Simulation summary

rhombohedral As₃PTe₃Y₈ [R3̄m] by r²SCAN+rVV10 → volume-specific absorption cross-section σ_abs/V of a small sphere in H₂O (400–700 nm) 13 μm²/μm³, volume-specific absorption cross-section σ_abs/V of a small sphere in H₂O (700–1350 nm) 14 μm²/μm³